Simulation summary

With r2SCAN+U shifted to the HSE06 gap, we obtain for monoclinic CaMoO$_3$ in C2/c a real refractive index (589 nm) of 1.69.

Calculations on RbInH2 in Pnma with r2SCAN shifted to the HSE06 gap yield a real refractive index (589 nm) of 3.58.

With r2SCAN shifted to the HSE06 gap, we obtain for K3Tl3OsO8 in C2/m a real refractive index (589 nm) of 1.67.

With r2SCAN shifted to the HSE06 gap, we obtain for orthorhombic Na$_2$LiRhH$_4$ in Cmcm a real refractive index (589 nm) of 1.92.

With r2SCAN+U shifted to the HSE06 gap, we obtain for SrMoO3 in P-1 a real refractive index (589 nm) of 2.31.

Calculations on triclinic CuPtF$_6$ in P$\bar{1}$ with r2SCAN shifted to the HSE06 gap yield a n (λ = 589 nm, E at 6° to b) of 1.82 and a refractive index at 589 nm in a direction 26° from the a axis of 1.83.

Calculations on monoclinic KPbFeOF$_6$ in P2$_1$/m with r2SCAN+U shifted to the HSE06 gap yield a RI at 589 nm (along b) of 1.58, a refractive index at 589 nm in a direction 55° from the a axis of 1.58 and a n (λ = 589 nm, E at 33° to c) of 1.63.

Calculations on Li4ZnReO6 in C2 with r2SCAN shifted to the HSE06 gap yield a real refractive index (589 nm) of 1.26.